Simulation summary

Formula & Symmetry & Case & Method & Remark & Result \\
\hline
aqueous cleavage of the Ge-S bond of Ge(OH)3-SGeH3 (a cluster model of sulfur-passivated germanium) by H2O2 (keeping its O-O bond) & - & microsolvated by 3 extra waters, 1 mol/L etchant, associative route, not the most favorable path found & ωB97M-V/SMD//B3LYP-D4 & this method missed its lab check & ΔG‡ at 25 °C (maximum rise in G from the reactants or any prior minimum) 107.4 kJ/mol \\
4H-silicon carbide & P6$_{3}$mc & N interstitial adjacent to interstitial C (N$_{\mathrm{i}}$–C$_{\mathrm{i}}$), 4H host, defect of charge -1 at the C site having 4 Si atoms 1.89 Å away & DFT (r2SCAN) & - & q$_{Bader}$(C) for one atom 2.6 Å from the defect center -2.80 e; q$_{Bader}$(C) for one atom 2.7 Å from the defect center -2.77 e; q$_{Bader}$(Si) for one atom 2.8 Å from the defect center 2.84 e; q$_{Bader}$(Si) for one atom 3.0 Å from the defect center 2.79 e; q$_{Bader}$(Si) for one atom 3.1 Å from the defect center 2.71 e; q$_{Bader}$(C) for one atom 3.2 Å from the defect center -2.75 e \\
dissociative ionization of gaseous C$_{2}$H$_{3}$Cl by electron impact to give rearranged CHClCH⁺, neutral H and 2 outgoing electrons & - & parent molecule: chloroethylene & B2GP-PLYP-D3(BJ)//ωB97X-D3(BJ) & this method's mean absolute error is over its lab check's limit & thermodynamic threshold (T = 0 K) 12.66 eV \\
bimolecular oxidative-addition reaction between Pt(CH$_{3}$)$_{2}$(CO)(g) and H$_{2}$(g) producing PtH$_{2}$(CH$_{3}$)$_{2}$(CO)(g) & - & - & transition-state theory with Eckart tunneling on ωB97M-V//ωB97X-D3(BJ) & this method missed its lab check on rates; needs a change of spin, so may be far slower; may be far slower at low pressure; a path in another spin may be far faster; strong spin-orbit coupling is left out & log₁₀ k$_{∞}$ at 100 °C (triplet PES, k$_{∞}$ in cm³ molec⁻¹ s⁻¹) -38.5; log₁₀ k$_{∞}$ at 200 °C (triplet PES, k$_{∞}$ in cm³ molec⁻¹ s⁻¹) -32.7; log₁₀ k$_{∞}$ at 300 °C (triplet PES, k$_{∞}$ in cm³ molec⁻¹ s⁻¹) -28.9; log₁₀ k$_{∞}$ at 400 °C (triplet PES, k$_{∞}$ in cm³ molec⁻¹ s⁻¹) -26.2 \\
hydroxylated wurtzite ZnO(0001), with 5.6 bridging OH per nm² & - & aniline adsorbed, 1.08 nm² cell & transition-state theory on rev-vdW-DF2//r2SCAN+rVV10 & not checked against measurements; includes a rearrangement of the surface; the polar slab has an unscreened field & Arrhenius parameter E$_{a}$ of molecular desorption at 250 °C 1.23 eV; log10 of the rate coefficient for molecular desorption in s⁻¹ at 150 °C 3.7; log10 of the rate coefficient for molecular desorption in s⁻¹ at 250 °C 6.5; log10 of the rate coefficient for molecular desorption in s⁻¹ at 350 °C 8.4; log10 of the rate coefficient for molecular desorption in s⁻¹ at 450 °C 9.8 \\
an isolated pair of neutral Cu and Tc atoms & - & lowest electronic state found, classical scattering by the repulsive part of the potential, by centre-of-mass energy & scalar-relativistic PBE0 & not checked against measurements & σ$_{MT}$(E = 100 eV) 3.89 Å²; σ$_{MT}$(E = 300 eV) 2.46 Å²; σ$_{MT}$(E = 1000 eV) 1.39 Å²; σ$_{MT}$(E = 3000 eV) 0.757 Å² \\
monoclinic ordered Hf$_{0.5}$Zr$_{0.5}$O$_{2}$ & Pc & H interstitial adjacent to W substituting for Hf (H$_{\mathrm{i}}$–W$_{\mathrm{Hf}}$), atomically ordered alloy, global-minimum geometry for each charge state q & hybrid DFT (HSE06) & the supercell may bias an open shell's anisotropy; not checked against measurements & strain derivative of the defect formation energy, dE_f/dε, for biaxial tension in the (001) plane, q = +1, E$_{F}$ at the VBM 23 meV/%; strain coefficient of the formation energy for uniaxial stress along [100], tension positive, charge state q = +1, E$_{F}$ = VBM -10 meV/% \\
GaN (wurtzite), Li content 2.08% and Zr content 4.17% of cation sites & - & 0 GPa, one Ga$_{45}$Zr$_{2}$LiN$_{48}$ quasirandom supercell, lowest of the unconstrained ferroelectric switching paths found, 48 formula units & HSE06 on r2SCAN+rVV10 geometries & not checked against measurements & switching barrier E$_{b}$ 100.5 meV per formula unit \\
Hf(NMe2)4 adsorbed on bare β-Si3N4(0001) & - & molecular adsorbate, areal density 0.67 nm⁻² & r2SCAN+rVV10 & not checked against measurements; partly dissociated, with a bond stretched by over 18%; the surface is metastable, as it has a lower form & ΔE$_{ads}$ (negative means binding) -8.63 eV \\
gaseous PbMe & - & - & PBE0-D3(BJ) & spin-orbit coupling is treated only roughly & Pb-L bond length (L bound through C) 2.281 Å; q$_{IAO}$ of the central Pb 0.29 e; QTAIM charge on the central Pb 0.39 e \\
non-crystalline In-Ga oxide of metal composition In:Ga = 1:1 & - & O atom (bonded to 1 In and 2 Ga; 1.85 Å from the defect) at interstitial H (charge +1; as a hydroxyl; nearest metals In at 2.6 Å, Ga at 2.8 Å, In at 2.8 Å, Ga at 3.0 Å and Ga at 3.0 Å) & HSE06 on r2SCAN geometries & such values missed their lab check; a learned potential made the glass & ¹⁷O C_Q 3.62 MHz \\
isolated neutral Si–Ge atom pair & - & lowest-lying state found, measured from the free-atom dissociation limit & scalar-relativistic MP2 & not checked against measurements & pair potential V(r) at r = 0.5 Å 889.1 eV; pair potential V(r) at r = 0.6 Å 509.9 eV; pair potential V(r) at r = 0.7 Å 289.2 eV; pair potential V(r) at r = 0.8 Å 169.6 eV; pair potential V(r) at r = 0.9 Å 104.2 eV; pair potential V(r) at r = 1 Å 66.55 eV \\
amorphous HfO$_{2}$ slab (OH density 6.7 nm⁻²) after MoOCl$_{4}$ → MoOCl$_{3}$(ads) + Cl(ads) & - & reaction MoOCl3* + H2 → MoHOCl2* + HCl, surface cell area 1.19 nm², p = 10 Pa & transition-state theory on optB88-vdW//r2SCAN+rVV10 & not checked against measurements; a lower path may exist; one patch of a glass that a learned potential made; the precursor's own reaction is doubtful; the reference surface relaxed to a lower form & Arrhenius parameter E$_{a}$ for the rate constant from the adsorbed state at 250 °C 1.21 eV; log10 of the surface reaction rate constant relative to the adsorbed state, k in s⁻¹, T = 250 °C -3.0; log10 of the reaction probability per surface collision at 250 °C -14.8 \\
isolated neutral P–I atom pair & - & lowest-energy state found, classical scattering from the repulsive branch, as a function of c.m. collision energy & scalar-relativistic CCSD(T) & not checked against measurements & σ$_{MT}$(E = 100 eV) 4.54 Å²; σ$_{MT}$(E = 300 eV) 2.63 Å²; σ$_{MT}$(E = 1000 eV) 1.33 Å² \\
gas-phase dissociative electron attachment e⁻ + GeH2(NMe3) → GeH2⁻ + NMe3 & - & - & B2GP-PLYP-D3(BJ)//ωB97X-D3(BJ) & not checked against measurements & thermodynamic threshold (T = 0 K) 0.24 eV \\
amorphous mixed oxide of indium, gallium and zinc in the atomic proportions 3:1:2 & - & O atom (neighbours Ga at 1.85 Å (which has 4 O), Zn at 2.04 Å (4 O), In at 2.19 Å (6 O)), defect-free quenched configuration #1 & LAK ΔSCF on r2SCAN geometries & not checked against measurements; a learned potential made the glass & core-electron binding energy shift ΔCEBE of O 1s from the O mean in the defect-free film -0.14 eV \\